Calculated properties

crystal	symmetry	case	functional	remark	result
amorphous SiO₂ surface bearing 4.1 OH groups per nm²	-	reaction C5H9O2* + H2 → tBuCOOH + H* at a full inhibitor layer of pivalic acid (bound by tBuCOOH + OH* → C5H9O2* + H2O; 2.8 per nm²), 1.45 nm² supercell, gas pressure 10 Pa	transition-state theory on ωB97M-V//r²SCAN+rVV10	r2SCAN+rVV10 missed its lab check on layers' densities and losses; one patch of a glass that a learned potential made; the loss may only thin the layer; the slab has a lower form	log10 of the net rate per site in s⁻¹, ignoring competing reactions (150 °C) -21.7; log10 of the net rate per site in s⁻¹, ignoring competing reactions (250 °C) -17.2; log10 of the net rate per site in s⁻¹, ignoring competing reactions (350 °C) -14.1; log10 of the net rate per site in s⁻¹, ignoring competing reactions (450 °C) -11.8
β-silicon nitride	No. 176	C incorporated on the Si sublattice (C_Si), charge -1, spin 1/2, about C1 symmetry, nucleus: Si with 4 N at 1.73 to 1.75 Å, 2.71 Å from the atom with the most spin	DD-PBE0 on HSE06 geometries	this charge is never the stable one	net spin on the atom (in its Voronoi cell) 0.017 electrons
C (carbon)	No. 227	substitutional Sn dopant (Sn_C), under the most favourable growth conditions for the dopant, Δμ_Sn = 0 eV and Δμ_C = 0.12 eV relative to the elemental phases	r²SCAN with HSE06 band edges	not converged with the cell's size; not checked against measurements	formation energy with Fermi level at valence band top (charge 0) 14.31 eV; formation energy with Fermi level in mid gap 14.31 eV
zircon (ZrSiO₄)	-	Sc incorporated on the Zr sublattice (Sc_Zr), μi = μi(pure element) for every species	r²SCAN with HSE06 band edges	not checked against measurements	formation energy with Fermi level in mid gap 0.90 eV; most stable charge with Fermi level in mid gap -1 e
gaseous InF(OH)2⁻	-	doublet, anion of: fluorodihydroxoindium	ωB97X-D3(BJ)	-	Hirshfeld charge on the In atom 0.30 e; Hirshfeld charge on the F atom -0.47 e; Hirshfeld charge on each hydroxo ligand -0.41 e; Hirshfeld spin population on the In atom 0.75; Hirshfeld spin population on the F atom 0.06; Hirshfeld spin population on each hydroxo ligand 0.10
amorphous Nb₂O₅ network	-	one Ne atom, guest stationary in the most stable position of one cell, its centre 2.88 Å from the nearest atom of the empty glass, nearest guest–host pair Ne–O at 2.89 Å	r²SCAN+rVV10	a learned potential made the glass	harmonic wavenumber of the guest with the glass held still (highest mode) 80 cm-1; harmonic wavenumber of the guest with the glass held still (2nd highest mode) 70 cm-1; harmonic wavenumber of the guest with the glass held still (3rd highest mode) 50 cm-1
interstitial H₂ molecule in a-InGaO with In:Ga = 3:1	-	averaged over void-adjacent sites	HSE06 (relaxed in HSE06) + transition-state theory with r²SCAN prefactors	a learned potential made the glass; not checked against measurements	log10 of the lowest-barrier hop's rate per second (charge 0, from H2 to one H on metal and a hydroxyl, at 100 °C) 5.4; log10 of the lowest-barrier hop's rate per second (charge 0, from H2 to one H on metal and a hydroxyl, at 250 °C) 7.4; log10 of the lowest-barrier hop's rate per second (charge 0, from H2 to one H on metal and a hydroxyl, at 400 °C) 8.5
initially clean Ge(100)-p(2×2) with buckled dimers after adsorption of 4.7 Br atoms per nm²	-	reaction HBr(g) → Br(surface) + 1/2 H2(g), surface unit cell of 1.28 nm²	r²SCAN+rVV10	this method missed its lab check on metals	mean reaction energy (from zero up to this coverage) -1.44 eV